First-principles data

LiNdBi (No. 62); r2SCAN+rVV10 (remark: 4f moments left out; the magnetic order is undecided); largest site-resolved magnetic moment: 0.19 Bohr magnetons; volume magnetization μ0M: 0.00 T; absolute DOS spin polarization at EF: 0.00 %; ferromagnetic stabilization energy relative to the lowest competing magnetic order: -3 meV per magnetic atom
Tl2Ir2O7 pyrochlore; DFT-r2SCAN; largest site-resolved magnetic moment: 0.45 Bohr magnetons; volume magnetization μ0M: 0.17 T; absolute DOS spin polarization at EF: 97 %; ferromagnetic stabilization energy relative to the lowest competing magnetic order: 7 meV per magnetic atom
Gd2Hg (No. 62); r2SCAN+rVV10; largest site-resolved magnetic moment: 7.34 Bohr magnetons; volume magnetization μ0M: 0.00 T; absolute DOS spin polarization at EF: 0.00 %; ferromagnetic stabilization energy relative to the lowest competing magnetic order: -38 meV per magnetic atom
MnPd3Pt4 (No. 139); DFT-r2SCAN; largest site-resolved magnetic moment: 4.09 Bohr magnetons; volume magnetization μ0M: 0.58 T; absolute DOS spin polarization at EF: 3 %; ferromagnetic stabilization energy relative to the lowest competing magnetic order: 21 meV per magnetic atom